{"formula": "Hf2TaSe2S4", "sg": "R-3m", "xc": "r2SCAN meta-GGA", "net magnetization [μB/atom]": 0.1}
{"formula": "Cs₂LiScCl₆", "sg": "P3̄m1", "xc": "HSE06 hybrid DFT", "computed electronic band gap [eV]": 5.5}
{"formula": "SrSnS₂", "sg": "P2₁/m", "xc": "r²SCAN+rVV10", "calculated density [g/cc]": 4.29, "decomposition energy ΔE_d (compound minus competing phases) [meV/atom]": 56, "E_coh [eV/atom]": 4.35}
{"formula": "Ba₃In₂O₅Se", "sg": "P4/mmm", "xc": "r2SCAN meta-GGA", "calculated density [g/cc]": 6.37, "decomposition energy ΔE_d (compound minus competing phases) [meV/atom]": -7, "E_coh [eV/atom]": 4.85}
{"formula": "Na₃MgSbTe", "sg": "P4/nmm", "xc": "r²SCAN+rVV10", "formation energy per atom [eV/atom]": -0.9}
{"formula": "Ta₆Bi", "sg": "P4/nmm", "case": "(001) face", "xc": "r²SCAN+rVV10", "surface energy γ [J m⁻²]": 0.3}
{"formula": "LiUN2", "sg": "I41/amd", "xc": "r2SCAN meta-GGA", "maximum local moment m_max [Bohr magnetons]": 0.95, "J_s [T]": 0.00, "energy of the lowest non-ferromagnetic order relative to the ferromagnetic state [meV per magnetic atom]": -34}
{"formula": "BaPb(BO₃)₂", "sg": "R3̄", "xc": "r²SCAN+rVV10", "calculated density [g/cc]": 5.66, "decomposition energy ΔE_d (compound minus competing phases) [meV/atom]": 6, "E_coh [eV/atom]": 5.87}
{"formula": "K₃NbS₄", "sg": "Pnma", "xc": "HSE06 hybrid DFT", "computed electronic band gap [eV]": 3.3}
{"formula": "NdThP₃Se", "sg": "P2₁/m", "xc": "r2SCAN meta-GGA", "mean surface energy of the equilibrium morphology [J m⁻²]": 0.59, "fraction of the Wulff shape covered by the predominant {hkl} family [%]": 49, "flatness of the Wulff construction": 2.01, "elongation of the equilibrium morphology": 1.12, "equilibrium crystal shape (ECS) sphericity Ψ": 0.78, "formation energy of a 5 nm nanoparticle [eV/atom]": -1.340}
{"formula": "ZnBe₂O₃", "sg": "Imm2", "xc": "r2SCAN meta-GGA", "calculated density [g/cc]": 4.43, "decomposition energy ΔE_d (compound minus competing phases) [meV/atom]": 58, "E_coh [eV/atom]": 5.40}
{"formula": "half-Heusler YNiBi", "xc": "r²SCAN+rVV10", "net magnetization [μB/atom]": 0.0}
{"formula": "LaScGe", "sg": "I4/mmm", "xc": "r²SCAN+rVV10", "formation energy per atom [eV/atom]": -0.8}
{"formula": "CsCl-type TiOs", "case": "(100) face", "xc": "DFT (PBE)", "surface energy γ [J m⁻²]": 3.1}
{"formula": "Y₂NiBr", "sg": "Pnma", "xc": "r²SCAN+rVV10", "maximum local moment m_max [Bohr magnetons]": 0.08, "J_s [T]": 0.04, "spin polarization ratio at the Fermi energy (absolute value) [%]": 10, "energy of the lowest non-ferromagnetic order relative to the ferromagnetic state [meV per magnetic atom]": 16}
{"formula": "SmMg₂Zr", "sg": "Fm3̄m", "xc": "r2SCAN meta-GGA", "calculated density [g/cc]": 4.77, "decomposition energy ΔE_d (compound minus competing phases) [meV/atom]": 134, "Fermi-level density of states [per eV per atom]": 0.77}
{"formula": "Sr4Pd9Ag4H2", "sg": "R-3m", "case": "(0001) surface", "xc": "r2SCAN meta-GGA", "surface energy γ [J m⁻²]": 0.5}
{"formula": "KZrSe2", "sg": "R-3m", "case": "(10-14) surface", "xc": "DFT (PBE)", "surface energy γ [J m⁻²]": 0.2}
{"formula": "CrUO₅(SO₄)", "sg": "P1̄", "xc": "r²SCAN+rVV10", "calculated density [g/cc]": 4.47, "decomposition energy ΔE_d (compound minus competing phases) [meV/atom]": 30, "E_coh [eV/atom]": 5.33}
{"formula": "GaSb with 20% GaAs, doped with 10^19.2 cm⁻³ Zn, grown at 680 °C with anion share 0.42", "xc": "Our DFT code (r²SCAN)", "remark": "an upper limit", "compensating charge density (log10 of the value in cm⁻³)": 12}
{"formula": "CsBa₂Sn₆", "sg": "P3̄m1", "case": "(0001) face", "xc": "DFT (PBE)", "surface energy γ [J m⁻²]": 0.2}
{"formula": "Hg in Al22Ga10In4N36", "xc": "VASP (PBE+U)", "E_t − E_v [eV]": 0.9508, "energy barrier for hole capture [eV]": 0.375, "radiative capture coefficient C_n [10⁻¹³ cm³/s]": 0.539}
{"formula": "CaAuSi", "sg": "Imm2", "case": "(031) face", "xc": "r2SCAN meta-GGA", "surface energy γ [J m⁻²]": 1.0}
{"formula": "YNb₉", "sg": "P4/nmm", "xc": "DFT (PBE)", "average volume per atom [Å³ per atom]": 19}
{"formula": "Zr8Pd4H", "sg": "P-42m", "case": "no spin", "xc": "r2SCAN meta-GGA", "calculated density [g/cc]": 7.89, "E_coh [eV/atom]": 5.45, "Fermi-level density of states [per eV per atom]": 0.661}
{"formula": "BaNH", "sg": "P4/nmm", "xc": "r²SCAN+rVV10", "average volume per atom [Å³ per atom]": 18}
{"formula": "Y5AgSn3", "sg": "P63/mcm", "xc": "r2SCAN meta-GGA", "computed electronic band gap [eV]": 0.0}
{"formula": "Gd₄Ru₃Pd", "sg": "Im3̄m", "xc": "r2SCAN meta-GGA", "average volume per atom [Å³ per atom]": 20}
{"formula": "La₂NiSb₄", "sg": "P4̄m2", "xc": "r2SCAN meta-GGA", "formation energy per atom [eV/atom]": -0.9}
{"formula": "DyRhSn", "sg": "P6̄2m", "case": "(112̄1) face", "xc": "RPBE", "E_ads(dissociated CH₄, adjacent fragments, RPBE) [eV]": 0.32}
{"formula": "Hf₃Rh₄Hg₂", "sg": "I4/mmm", "case": "(001) face", "xc": "r²SCAN+rVV10", "surface energy γ [J m⁻²]": 0.8}
{"formula": "WReGa", "sg": "P4/nmm", "case": "(001) face", "xc": "r2SCAN meta-GGA", "E_a(H₂(g) dissociative adsorption, r2SCAN) [eV]": 0.22, "DFT-r2SCAN transition-state energy for bond cleavage in H₂ [eV]": 0.22, "final-state energy for H₂ dissociation onto adjacent sites (r2SCAN) [eV]": -1.02}